Simulation summary

monoclinic HfO2 in P21/c, C on O's site next to Nb on Hf's site, charge 0, spin 1/2, on the O site with 4 Hf at a mean 2.20 Å, about C1 symmetry, nucleus: O with 3 Hf at 2.14 to 2.24 Å and 1 Nb at 2.23 Å, 2.53 Å from the atom with the most spin by r2SCAN on HSE06 geometries (remark: this charge is never the stable one) => C_Q(¹⁷O) -1.54 MHz, net spin within the atom's Voronoi cell 0.068 electrons